Simulation summary

Formula & Case & Functional & Ionization potential [eV] \\
\hline
SbI3 & sheet, under an in-plane biaxial strain of -0.8% & PBEsol & 6.06 \\